Calculated properties

## C4H4As8 [P21/c]
SevenNet-l3i5+D3(BJ) (machine-learned potential) results
remark: doubtful: it relaxed to a cell whose proportions differ from the given one's by over 8%; without LO-TO splitting
highest optical phonon frequency at Γ: 3085 cm-1